Computed values

DFT-r2SCAN predicts that an In atom (neighbours O at 2.05, 2.10, 2.11, 2.13 and 2.14 Å; nearest metal In at 3.19 Å; 3.24 Å from the defect) at interstitial H (charge 0; as H on metal; nearest metals Zn at 1.8 Å, Ga at 3.1 Å, Zn at 3.2 Å, In at 3.2 Å and In at 3.3 Å) in underdense amorphous InGaZnO4 of density 5.24 g/cm³ (remark: a learned potential made the glass; this form is never the stable one in HSE06) has a net s spin on the atom (in its PAW sphere) of -0.001 electrons, a net p spin on the atom (in its PAW sphere) of -0.001 electrons and a net d spin on the atom (in its PAW sphere) of 0.000 electrons.
HSE06 on r²SCAN geometries predicts that an O atom (neighbours In at 2.07 Å (which has 3 O), In at 2.08 Å (6 O), In at 2.13 Å (6 O); 3.4 Å from the defect) at an O vacancy holding one H (charge 0; as H on metal; the missing O was bonded to 3 In and 1 Zn; nearest metals Zn at 1.9 Å, In at 2.2 Å, In at 2.8 Å, In at 3.4 Å and Zn at 3.8 Å) in amorphous In-Ga-Zn-O (In:Ga:Zn = 1:1:2) (remark: a learned potential made the glass; this form is never the stable one in HSE06) has a net s spin on the atom (in its PAW sphere) of 0.008 electrons and a net p spin on the atom (in its PAW sphere) of 0.089 electrons.
LAK on r²SCAN geometries predicts that a Zn atom (neighbours O at 1.92, 1.96, 1.97 and 2.10 Å; nearest metal Ga at 2.89 Å; 4.57 Å from the defect) at an O vacancy (charge +1; the missing O was bonded to 1 In and 2 Ga; nearest metals Ga at 1.7 Å, In at 2.7 Å, Ga at 2.9 Å, Ga at 3.0 Å and Zn at 3.1 Å) in amorphous In-Ga-Zn oxide (In:Ga:Zn = 1:2:1) (remark: a learned potential made the glass; this form is never the stable one in HSE06) has a net s spin on the atom (in its PAW sphere) of 0.002 electrons, a net p spin on the atom (in its PAW sphere) of 0.002 electrons and a net d spin on the atom (in its PAW sphere) of 0.002 electrons.
HSE06 on r²SCAN geometries predicts that an In atom (neighbours O at 2.05, 2.06, 2.11, 2.19 and 2.27 Å; nearest metal Ga at 3.24 Å; 4.85 Å from the defect) at an O vacancy holding two H (charge +1; as H2; the missing O was bonded to 1 In and 2 Ga; nearest metals Ga at 1.9 Å, Ga at 2.2 Å, In at 2.4 Å, Ga at 3.3 Å and Ga at 3.6 Å) in amorphous In-Ga-O with In:Ga = 1:5 (remark: a learned potential made the glass; this form is never the stable one in HSE06) has a net s spin on the atom (in its PAW sphere) of 0.005 electrons, a net p spin on the atom (in its PAW sphere) of 0.002 electrons and a net d spin on the atom (in its PAW sphere) of 0.000 electrons.
DFT-r2SCAN predicts that a Zn atom (neighbours O at 1.92, 1.95 and 1.96 Å; nearest metal Zn at 2.53 Å; 2.18 Å from the defect) with the most spin in its sphere at an O vacancy (charge +1; the missing O was bonded to 5 Zn; nearest metals Zn at 2.2 Å, Zn at 2.2 Å, Zn at 2.3 Å, Zn at 2.4 Å and Zn at 2.7 Å) in amorphous Ga-Zn oxide (Ga:Zn = 1:5) (remark: a learned potential made the glass; it may ionize in a larger cell; this form is never the stable one in HSE06) has a net s spin on the atom (in its PAW sphere) of 0.050 electrons, a net p spin on the atom (in its PAW sphere) of 0.047 electrons and a net d spin on the atom (in its PAW sphere) of 0.009 electrons.
HSE06 on r²SCAN geometries gives a Ga atom (neighbours O at 1.81, 1.84, 1.86 and 1.95 Å; H at 1.94 Å; nearest metal Ga at 3.18 Å; 1.94 Å from the defect) at interstitial H (charge 0; as H on metal; nearest metals Ga at 1.8 Å, Ga at 1.9 Å, Ga at 2.4 Å, Ga at 2.9 Å and Ga at 3.0 Å) in amorphous Ga2O3 (remark: a learned potential made the glass; the structure isn't a minimum in HSE06; this form is never the stable one in HSE06) a net s spin on the atom (in its PAW sphere) of -0.003 electrons, a net p spin on the atom (in its PAW sphere) of -0.003 electrons and a net d spin on the atom (in its PAW sphere) of 0.006 electrons.
HSE06 on r²SCAN geometries predicts that a Zn atom (neighbours O at 1.95, 2.04, 2.06 and 2.08 Å; nearest metal Zn at 2.92 Å; 4.07 Å from the defect) at an O vacancy holding one H (charge 0; as H on metal; the missing O was bonded to 4 Zn; nearest metals Zn at 1.7 Å, Zn at 2.0 Å, Zn at 2.3 Å, Zn at 2.7 Å and Zn at 3.2 Å) in amorphous Ga-Zn-O with Ga:Zn = 1:2 (remark: a learned potential made the glass; it may ionize in a larger cell; this form is never the stable one in HSE06) has a net s spin on the atom (in its PAW sphere) of 0.003 electrons, a net p spin on the atom (in its PAW sphere) of 0.004 electrons and a net d spin on the atom (in its PAW sphere) of 0.009 electrons.
DFT-r2SCAN predicts that an O atom (neighbours In at 2.10 Å (which has 6 O), In at 2.10 Å (6 O), Zn at 2.14 Å (5 O), In at 2.18 Å (4 O); 2.84 Å from the defect) at an O vacancy holding one H (charge 0; as H on metal; the missing O was bonded to 2 In and 1 Zn; nearest metals In at 2.0 Å, In at 2.0 Å, Zn at 3.0 Å, Zn at 3.3 Å and In at 3.7 Å) in amorphous In-Zn-O with In:Zn = 2:1 (remark: a learned potential made the glass; it may ionize in a larger cell; this form is never the stable one in HSE06) has a net s spin on the atom (in its PAW sphere) of 0.008 electrons and a net p spin on the atom (in its PAW sphere) of 0.067 electrons.
HSE06 on r²SCAN geometries gives an In atom (neighbours O at 2.07, 2.09, 2.15, 2.34 and 2.36 Å; H at 2.18 Å; nearest metal Zn at 3.11 Å; 2.18 Å from the defect) at interstitial H (charge 0; as H on metal; nearest metals Zn at 1.8 Å, Zn at 2.0 Å, In at 2.2 Å, Zn at 3.1 Å and Zn at 3.1 Å) in amorphous In-Zn-O with In:Zn = 1:2 (remark: a learned potential made the glass; the structure isn't a minimum in HSE06; this form is never the stable one in HSE06) a net s spin on the atom (in its PAW sphere) of -0.009 electrons, a net p spin on the atom (in its PAW sphere) of -0.004 electrons and a net d spin on the atom (in its PAW sphere) of 0.008 electrons.
DFT-r2SCAN predicts that a Ga atom (neighbours O at 1.82, 1.86, 1.89 and 1.89 Å; nearest metal Ga at 3.08 Å; 3.97 Å from the defect) at an O vacancy (charge +1; the missing O was bonded to 3 Ga and 1 Zn; nearest metals Ga at 1.6 Å, Ga at 1.9 Å, Zn at 2.6 Å, Ga at 2.8 Å and Ga at 3.6 Å) in amorphous Ga-Zn-O with Ga:Zn = 5:1 (remark: a learned potential made the glass; this form is never the stable one in HSE06) has a net s spin on the atom (in its PAW sphere) of 0.004 electrons, a net p spin on the atom (in its PAW sphere) of 0.004 electrons and a net d spin on the atom (in its PAW sphere) of 0.001 electrons.
LAK on r²SCAN geometries predicts that an H atom (neighbours In at 2.40 Å (which has 5 O); nearest O at 2.40 and 2.58 Å) with the most spin in its sphere at interstitial H (charge 0; as H on metal; nearest metals In at 2.4 Å, Zn at 2.7 Å, Zn at 2.8 Å, Zn at 3.0 Å and In at 3.1 Å) in amorphous In-Ga-Zn oxide (In:Ga:Zn = 3:1:2) (remark: a learned potential made the glass; the structure isn't a minimum in HSE06; this form is never the stable one in HSE06) has a net s spin on the atom (in its PAW sphere) of 0.342 electrons.
LAK on r²SCAN geometries gives an O atom (neighbours Zn at 1.98 Å (which has 4 O), In at 2.11 Å (6 O), In at 2.11 Å (6 O), In at 2.54 Å (7 O); 2.55 Å from the defect) at interstitial H (charge 0; as H on metal; nearest metals Zn at 1.7 Å, Zn at 2.3 Å, Ga at 2.9 Å, Ga at 3.2 Å and Ga at 3.3 Å) in amorphous In-Ga-Zn-O (In:Ga:Zn = 3:2:1) (remark: a learned potential made the glass; the structure isn't a minimum in HSE06; this form is never the stable one in HSE06) a net s spin on the atom (in its PAW sphere) of 0.007 electrons and a net p spin on the atom (in its PAW sphere) of 0.100 electrons.
LAK on r²SCAN geometries predicts that a Zn atom (neighbours O at 1.87, 1.94, 2.04 and 2.28 Å; nearest metal Zn at 2.84 Å; 3.22 Å from the defect) at an O vacancy (charge +1; the missing O was bonded to 1 Ga and 2 Zn; nearest metals Ga at 1.5 Å, Zn at 2.1 Å, Zn at 2.2 Å, Ga at 2.9 Å and Ga at 3.2 Å) in amorphous Ga-Zn-O with Ga:Zn = 1:1 (remark: a learned potential made the glass; this form is never the stable one in HSE06) has a net s spin on the atom (in its PAW sphere) of 0.003 electrons, a net p spin on the atom (in its PAW sphere) of 0.002 electrons and a net d spin on the atom (in its PAW sphere) of 0.001 electrons.
DFT-r2SCAN predicts that an In atom (neighbours O at 2.07, 2.09, 2.13, 2.13, 2.21 and 2.53 Å; nearest metal Ga at 3.01 Å; 3.4 Å from the defect) at an O vacancy (charge +1; the missing O was bonded to 3 Ga; nearest metals Ga at 1.9 Å, Ga at 2.0 Å, Ga at 2.5 Å, In at 3.2 Å and Ga at 3.3 Å) in amorphous In-Ga oxide (In:Ga = 1:2) (remark: a learned potential made the glass; it may ionize in a larger cell; this form is never the stable one in HSE06) has a net s spin on the atom (in its PAW sphere) of 0.003 electrons, a net p spin on the atom (in its PAW sphere) of 0.001 electrons and a net d spin on the atom (in its PAW sphere) of 0.000 electrons.
HSE06 on r²SCAN geometries gives an In atom (neighbours O at 2.07, 2.15, 2.18, 2.19 and 2.27 Å; nearest metal In at 3.15 Å; 2.11 Å from the defect) at an O vacancy (charge +1; the missing O was bonded to 2 In and 1 Ga; nearest metals In at 2.0 Å, In at 2.1 Å, Ga at 2.8 Å, Zn at 3.7 Å and Ga at 3.8 Å) in amorphous In-Ga-Zn-O (In:Ga:Zn = 2:1:1) (remark: a learned potential made the glass; this form is never the stable one in HSE06) a net s spin on the atom (in its PAW sphere) of 0.019 electrons, a net p spin on the atom (in its PAW sphere) of 0.018 electrons and a net d spin on the atom (in its PAW sphere) of 0.006 electrons.
LAK on r²SCAN geometries predicts that an O atom (neighbours Ga at 1.89 Å (which has 3 O), In at 2.21 Å (5 O), In at 2.29 Å (6 O), In at 2.37 Å (6 O); 2.66 Å from the defect) at an O vacancy (charge +1; the missing O was bonded to 3 In and 1 Ga; nearest metals Ga at 1.9 Å, In at 2.1 Å, In at 2.4 Å, In at 2.5 Å and In at 3.7 Å) in amorphous In-Ga-O with In:Ga = 3:1 (remark: a learned potential made the glass; this form is never the stable one in HSE06) has a net s spin on the atom (in its PAW sphere) of 0.006 electrons and a net p spin on the atom (in its PAW sphere) of 0.059 electrons.